DFT results

- amorphous Ta2O5, Sb on Ta's site, mean over sites: HSE (remark: this method failed its lab check; a learned potential made the glass) E(0/2-) - E$_{VBM}$ 3.18 eV, E$_{CBM}$ - E(0/2-) 1.71 eV
- hafnium-silicon-oxygen glass (16.7 at.% Hf, 16.7 at.% Si and 66.7 at.% O), Ge dopant on a Hf site, site-to-site average: r²SCAN (remark: the same calculation in HSE06 failed its lab check; a learned potential made the glass) E(1+/0) - E$_{VBM}$ 0.03 eV, E(0/1-) - E$_{VBM}$ 3.15 eV, E(1-/2-) - E$_{VBM}$ 2.59 eV, E(0/2-) - E$_{VBM}$ 2.87 eV
- zirconium-oxygen glass (33.3 at.% Zr and 66.7 at.% O), Cu dopant on a Zr site, site-to-site average: HSE (remark: this method failed its lab check; a learned potential made the glass) E(0/2-) - E$_{VBM}$ 1.24 eV, E$_{CBM}$ - E(0/2-) 3.97 eV
- lanthanum-oxygen glass (40 at.% La and 60 at.% O), Na at an interstitial site, site-to-site average: r²SCAN (remark: the same calculation in HSE06 failed its lab check; a learned potential made the glass) E(1+/0) - E$_{VBM}$ 3.25 eV
- hafnium-oxygen glass (33.3 at.% Hf and 66.7 at.% O), S dopant on a Hf site, site-to-site average: HSE (remark: this method failed its lab check; a learned potential made the glass) E(2+/1+) - E$_{VBM}$ 3.92 eV, E$_{CBM}$ - E(2+/1+) 1.69 eV, E(1+/0) - E$_{VBM}$ 1.14 eV, E$_{CBM}$ - E(1+/0) 4.47 eV, E(0/1-) - E$_{VBM}$ 4.13 eV, E$_{CBM}$ - E(0/1-) 1.49 eV
- amorphous InGaZnO4, Pb on In's site, mean over sites: HSE (remark: this method failed its lab check; a learned potential made the glass) E(1+/0) - E$_{VBM}$ 2.11 eV, E$_{CBM}$ - E(1+/0) 0.58 eV, E(0/1-) - E$_{VBM}$ 1.77 eV, E$_{CBM}$ - E(0/1-) 0.92 eV, E(1+/1-) - E$_{VBM}$ 1.94 eV, E$_{CBM}$ - E(1+/1-) 0.75 eV